With OFR2, we obtain for the (110) AgW surface (Cmme) (10.3 Å thin film) a vacuum work function of 4.33 eV.
With r2SCAN meta-GGA, we obtain for AuAgCs10O4Te2 (I4/mmm) an atomic volume of 39.4 Å³ per atom.
With CAM-B3LYP, we obtain for neutral interstitial K (K_i) in potassium indium double tungstate (P-3m1) (periodic cell with 36 atoms) a total magnetization of the cell of 1 μ_B and a maximum site-projected spin moment of 0.060 μ_B.
Calculations on a neutral O vacancy in CsCO3 (R-3c) (40-atom cell, from the pure elements) with DFT (PBEsol) (remark: doubtful: the cells may be in different spin or electronic states, so their differences needn't come from the stated change) yield a formation energy E_f of -2.10 eV.
With MACE-MPA-0 (machine-learned potential), we obtain for a neutral Ca-site vacancy (VCa) in LuCa2SbO6 (R-3) (40-atom host supercell, chemical potentials taken from the elemental phases) a formation energy E_f of 7.60 eV.
With TASK, we obtain for a neutral Zr-on-Zn antisite in MgZrRhZn (F-43m) (32-atom cell) an average DOS within approximately ±0.4 eV of the Fermi level of 0.555 states/eV per atom.
With r²SCAN+rVV10, we obtain for Pb replacing As (PbAs) (site 2 of 2) in Nb3TaAs2P2 (C2) (sublattice concentration 1/8) (remark: doubtful: it includes the strain energy of another functional's geometry) an energy of substitution of 3.55 eV.
Calculations on the (10-10) Al3AsSb2 surface (P63mc) (7.3 Å thin film) with HSEsol yield a calculated VBM–CBM gap of 1.47 eV.
With DFT (PBEsol), we obtain for Pt4Co (I4/m) a vt (polycrystal) of 2.222 km s⁻¹ and a Debye temperature ΘD from the average sound velocity of 306.2 K.
With HSE12s, we obtain for In4N3P (Pm) a calculated energy gap between occupied and unoccupied states of 0.036 eV.
Calculations on the (010) Hg3Cd2STe4 surface (Cm) (6.8 Å thin film) with HSE06 hybrid DFT yield a calculated min. direct gap of 1.761 eV.
Calculations on the (100) Na4OI2 surface (I4/mmm) (9.3 Å thin film) with HISS yield a calculated min. direct gap of 3.948 eV.